Task: estimate the HSEsol result for Ba₂SrWO₆ (space group Fm-3m, #225).
Answer: calculated direct band gap 4.311 eV

Q: What does PBEsol give for AgSb₂Sn (space group P4mm, #99) (remark: without LO-TO splitting)?
A: The ω_max(Γ) is 105 cm^-1.

Task: estimate the r2SCAN-L result for CaAg₃Ga (space group I4mm, #107) (using the BaAg₃Ga cell parameters).
Answer: density of states within about 0.2 eV of the Fermi energy 0.469 states/eV per atom

Q: What does AM05 give for Heusler CrFe₂Ga?
A: The lowest zone-center optical phonon frequency (negative if imaginary) is 211.1 cm^-1.